First-principles data

Crystal	System	Functional	Widest angle at silicon between Si–H and Si–N bonds [deg]
gaseous SiH3(NEt2)	name: (diethylamino)silane	ωB97X-D3(BJ)	115